First-principles data

compound  method  result
O* on the Co(0001)-supported Ni monolayer  HSE06 (VASP)  adsorption energy of atomic oxygen at 1/4 monolayer coverage -2.36 eV; adsorption energy E_ads of the O added between 1/4 and 1/2 ML -0.837 eV; Δφ(θ = 1/4 ML) 1.5 eV
substitutional B on Si site 1 (1 Ti and 4 Si neighbors) in layer 1 of the a-Ti0.50Si0.50/Si interface (sample 10)  PET-MAD (a learned potential, unrelaxed)  segregation energy with respect to a bulk site -0.237 eV
a-Ti0.50(Si,Ge)0.50/Si0.5Ge0.5 (contact sample 7, dopant: As on Ge, plane 1, site 2, NN: 2 Ge, 2 Si)  a tunnelling model on HSE06 + SOC (our DFT code)  common logarithm of the specific contact resistance ρ_c in Ω·cm² -9.29
a-Ti0.50(Si,Ge)0.50/Si0.5Ge0.5 (contact sample 4, dopant: Sb on Ge, plane 4, site 3, NN: 1 Ge, 3 Si)  a tunnelling model on r2SCAN (VASP, relaxed)  common logarithm of the specific contact resistance ρ_c in Ω·cm² -9.41